Simulation summary

reaction Rh(CH2CHCHCH2)(Cp)* → Rh(CH2CHCHCH)(Cp)* + H* on Rh(111) precovered with 5.7 NH per nm², in-plane cell area 1.57 nm² by r²SCAN+rVV10//rev-vdW-DF2 (remark: the same calculation in rev-vdW-DF2 missed its lab check on clean surfaces' barriers; the slab's lower magnetic state isn't used; it binds differently on the clean surface) => transition-state destabilisation relative to the clean surface, both energies referenced to the gas (positive = less stable) 2.09 eV
loss of one N atom from adsorbed N<sub>2</sub>O to the Mo(110) surface, leaving NO* and N*, at a C<sub>6</sub>H<sub>6</sub> precoverage of 1.7 per nm², in-plane cell area 1.75 nm² by rev-vdW-DF2 (remark: this method missed its lab check on clean surfaces' barriers; the barrier may be too high, as the path starts above the reactants' lowest state; the layer rearranges into a higher form than its reference, and a lower one may exist; a lower path, on which other bonds change too, may exist; the clean surface's cell may differ in width; the clean surface's value is doubtful) => transition-state destabilisation relative to the clean surface, both energies referenced to the gas (positive = less stable) 0.18 eV
reaction Ir(cod)(Cp)* → Ir(Cp)* + cod* on Ir(111) precovered with 5.6 CO per nm², 1.61 nm² cell, cod: 1,5-cyclooctadiene by r²SCAN+rVV10//rev-vdW-DF2 (remark: the same calculation in rev-vdW-DF2 missed its lab check on clean surfaces' barriers; the barrier may be too high, as the path starts above the reactants' lowest state; DFT didn't follow the whole path; the clean surface's value is doubtful) => transition-state destabilisation relative to the clean surface, both energies referenced to the gas (positive = less stable) 0.27 eV
reaction N2H4* → 2 NH2* on Ru(0001) precovered with 1.3 dmbd per nm², 1.59 nm² cell, dmbd: 2,3-dimethylbutadiene by r²SCAN+rVV10//rev-vdW-DF2 (remark: the same calculation in rev-vdW-DF2 missed its lab check on clean surfaces' barriers; the clean surface's cell may differ in width) => transition-state destabilisation relative to the clean surface, both energies referenced to the gas (positive = less stable) 0.36 eV